BaZrTe3 (Pnma), (001) surface by r²SCAN+rVV10 => surface energy 0.53 J/m²
Co3SnSi2 (P1) by r²SCAN => density 7.90 g/cm3, E_hull (compound itself excluded from the hull) 188 meV/atom, cohesion energy 4.59 eV per atom, DOS(E_F) 0.22 per eV per atom